Simulation summary

glassy La0.62Hf0.38O1.45N0.16
functional: r2SCAN+rVV10
remark: a learned potential made the glass
⟨Z*⟩ of Hf: 4.61 e
⟨Z*⟩ of La: 4.15 e
⟨Z*⟩ of N: -3.10 e
⟨Z*⟩ of O: -2.64 e